Simulation summary

monoclinic La2Bi4O9 (space group No. 5) was studied in DFT (r2SCAN), where its calculated Kane energy of the transition across the least direct gap equals 0.07 eV.
Within r2SCAN+rVV10, rhombohedral CuSbS3 (space group No. 148) is found to have a calculated Kane energy of the transition across the least direct gap of 0.00 eV.
Within DFT (r2SCAN), monoclinic CuNpS2 (space group No. 14) is found to have a calculated Kane energy of the transition across the least direct gap of 0.12 eV.
Within DFT (r2SCAN), pyrite-type ZnSe2 (gap: HSE06, wavelength: 589, thickness: 500) is found to have a calculated Kane energy of the transition across the least direct gap of 0.00 eV.
Within r2SCAN+rVV10, orthorhombic Ba2InSbSe5 (space group No. 36) is found to have a calculated Kane energy of the transition across the least direct gap of 1.00 eV.
stannite-type CuZn2GaSe4 was studied in DFT (r2SCAN), where its calculated Kane energy of the transition across the least direct gap equals 2.46 eV.
tetragonal CdBeTe2 (space group No. 115) was studied in r2SCAN+rVV10, where its calculated Kane energy of the transition across the least direct gap equals 8.51 eV.
Within DFT (r2SCAN), BaY2O4 (space group Pnma) (gap: HSE06, wavelength: 589, thickness: 500) is found to have a calculated Kane energy of the transition across the least direct gap of 0.00 eV.
Within r2SCAN+rVV10, rock-salt MgS (space group No. 225) is found to have a calculated Kane energy of the transition across the least direct gap of 15.73 eV.
Te4O9 (space group R-3) was studied in r2SCAN+rVV10, where its calculated Kane energy of the transition across the least direct gap equals 0.02 eV and its calculated height of the onset of absorption above the band gap equals 0.18 eV.
monoclinic Mg2CdTe3 (space group No. 9) (gap: HSE06, wavelength: 589, thickness: 30) was studied in DFT (r2SCAN), where its calculated Kane energy of the transition across the least direct gap equals 7.84 eV.
Within DFT (r2SCAN), Hg2SiO4 (space group Pnma) (gap: HSE06, wavelength: 589, thickness: 500) is found to have a calculated Kane energy of the transition across the least direct gap of 0.00 eV.
triclinic Sr3Ga4O9 (space group No. 2) (gap: HSE06, wavelength: 589, thickness: 500) was studied in DFT (r2SCAN), where its calculated Kane energy of the transition across the least direct gap equals 1.25 eV.
triclinic MoBr2Cl3 (space group No. 2) was studied in r2SCAN+U+rVV10, where its calculated Kane energy of the transition across the least direct gap equals 0.05 eV and its calculated height of the onset of absorption above the band gap equals 0.12 eV.
Ta2O5 (space group Pmmn) was studied in DFT (r2SCAN), where its calculated Kane energy of the transition across the least direct gap equals 0.00 eV.
rock-salt YN was studied in DFT (r2SCAN), where its calculated Kane energy of the transition across the least direct gap equals 3.36 eV and its calculated height of the onset of absorption above the band gap equals 0.40 eV.
Within DFT (r2SCAN), α-Bi2O3 (space group No. 14) is found to have a calculated Kane energy of the transition across the least direct gap of 0.95 eV.
Within r2SCAN+U, calcite-type VBO3 (space group R-3c) is found to have a calculated Kane energy of the transition across the least direct gap of 0.00 eV, a calculated height of the onset of absorption above the band gap of 0.54 eV, a birefringence at 589 nm of 0.326 and a refractive index at 589 nm of 1.95.
tetragonal CuBe2GaSe4 (space group No. 121) was studied in DFT (r2SCAN), where its calculated Kane energy of the transition across the least direct gap equals 5.07 eV.
monoclinic Cu2MgGeTe3S (space group No. 8) was studied in DFT (r2SCAN), where its calculated Kane energy of the transition across the least direct gap equals 0.85 eV.
wolframite-type ScTaO4 was studied in DFT (r2SCAN), where its calculated Kane energy of the transition across the least direct gap equals 0.33 eV.
orthorhombic Cs2LiNbSe4 (space group No. 70) was studied in r2SCAN+rVV10, where its calculated Kane energy of the transition across the least direct gap equals 0.16 eV.
Within r2SCAN+rVV10, chalcopyrite AgAlS2 is found to have a calculated Kane energy of the transition across the least direct gap of 1.89 eV.
Within DFT (r2SCAN), YCrO3 (space group Pnma) is found to have a calculated Kane energy of the transition across the least direct gap of 0.00 eV.
TlY2CuS4 (space group Cmcm) (gap: G0W0, wavelength: 248, thickness: 500) was studied in DFT (r2SCAN), where its calculated Kane energy of the transition across the least direct gap equals 0.00 eV.
Within DFT (r2SCAN), orthorhombic PbGa2O5 (space group No. 63) (gap: HSE06, wavelength: 589, thickness: 500) is found to have a calculated Kane energy of the transition across the least direct gap of 0.00 eV.
cubic ordered Mg0.75Hg0.25Te (space group No. 215) was studied in DFT (r2SCAN), where its calculated Kane energy of the transition across the least direct gap equals 7.27 eV.
Within r2SCAN+U, monoclinic CuV5O12 (space group No. 12) is found to have a calculated Kane energy of the transition across the least direct gap of 0.06 eV, a calculated height of the onset of absorption above the band gap of 0.16 eV, a birefringence at 589 nm of 1.072 and a refractive index at 589 nm of 3.30.
Within DFT (r2SCAN), monoclinic ZrSnO4 (space group No. 13) is found to have a calculated Kane energy of the transition across the least direct gap of 0.59 eV.
Within r2SCAN+U, orthorhombic YMoO3 (space group No. 62) is found to have a calculated Kane energy of the transition across the least direct gap of 0.16 eV, a calculated height of the onset of absorption above the band gap of 0.29 eV, a birefringence at 589 nm of 0.096 and a refractive index at 589 nm of 2.31.
Within DFT (r2SCAN), ilmenite-type ZnTiO3 (space group No. 148) (gap: HSE06, wavelength: 589, thickness: 500) is found to have a calculated Kane energy of the transition across the least direct gap of 0.03 eV.
Within DFT (r2SCAN), orthorhombic Ba2WO5 (space group No. 62) (gap: HSE06, wavelength: 589, thickness: 500) is found to have a calculated Kane energy of the transition across the least direct gap of 0.27 eV.